Calculated properties

DFT (r2SCAN) run on wurtzite Al0.67Sc0.33N with 4.17% B on the cation sublattice, stress-free, one quasi-random Al30Sc16B2N48 cell (remark: the same calculation in r2SCAN+rVV10 missed its lab check) finished: piezoelectric coupling coefficient kt^2 = 22.0 %
DFT (LDA) run on wurtzite Al0.67Sc0.33N with 8.33% La on the cation sublattice, (0001) film at -2% biaxial strain, one quasi-random Al28Sc16La4N48 cell (remark: the same calculation in r2SCAN+rVV10 missed its lab check) finished: piezoelectric coupling coefficient kt^2 = 13.5 %